ScNbBC [#63] by r2SCAN meta-GGA -> G 132 GPa, Young's modulus 325 GPa
Hf6PtSb2 [P-62m] by r2SCAN meta-GGA -> atomic volume 21.2 Å³/atom
KCl(100)/AgCu2PS4(010) heterointerface by r2SCAN+rVV10 with HSE06 band edges -> valence band offset (film relative to the substrate) -1.92 eV, conduction band offset (film relative to the substrate) 2.18 eV
TiWB3 [#63], partner: Cu(001) by r2SCAN+rVV10 -> interfacial adhesion work W_adh with Cu(001) at the r²SCAN+rVV10 level 4.10 J/m^2, adhesion-to-cohesion ratio for contact with copper (001) at the r²SCAN-rVV10 level 1.00, excess energy per unit area of the interface with copper (001) at the r²SCAN+rVV10 level 2.12 J/m^2